Computed values

According to PET-OMAD-S (machine-learned potential), Ca4PSbBr2 (space group P2/m, monoclinic) has a formation energy of -1.52 eV/atom. At the r2SCAN meta-GGA level, HfSiC2 (space group Pmc21) (-2.4% biaxial strain in the (001) plane) shows an energy relative to the unstrained cell of 14.70 meV/atom and a mean in-plane stress, positive in tension of -7.447 GPa.